DFT results

cubic PrEuPd₄ in F4̄3m, No. 216, (100) facet / DFT (r2SCAN) / surface energy γ: 1.15 J m-2
monoclinic ZrNb₅C₅ in C2/m, No. 12, (201) facet / DFT (r2SCAN) / surface energy γ: 2.32 J m-2
rhombohedral YMgCu₁₀ in R3m, No. 160, (011̄5) facet / DFT (r2SCAN) / surface energy γ: 1.55 J m-2
tetragonal CuZn₂GaTe₄ in I4̄2m, No. 121, (110) facet / DFT (r2SCAN) / surface energy γ: 0.34 J m-2
sudburyite (PdSb) in P63/mmc, (11-20) surface / r2SCAN+rVV10 (remark: perhaps lowered by a distortion) / surface energy γ: 0.96 J m-2
Y4Ti3SnO14 in R-3m, (21-31) surface / DFT (r2SCAN) / surface energy γ: 1.34 J m-2
monoclinic Ti₅Te₈ in C2/m, No. 12, (111̄) facet / DFT (r2SCAN) / surface energy γ: 0.28 J m-2
orthorhombic BaMg₂Au₃ in Cmcm, No. 63, (110) facet / DFT (r2SCAN) / surface energy γ: 0.68 J m-2